Computed values

Task: estimate the DFT (r2SCAN) result for one impact of a neutral 35 eV Ar atom on fluorinated (-111) facet of m-HfO2 carrying 18.3 F per nm² (incident along the normal, aimed at a point 0.1 Å from the highest Hf atom, on a line that passes 0.54 Å from F 1.8 Å above the top and 0.10 Å from Hf at the top, slab at 0 K) (remark: not checked against measurements; one trajectory, not a mean).
Answer: energy of the relaxed post-impact slab and all outgoing species at rest, relative to the initial slab plus the isolated projectile 1.87 eV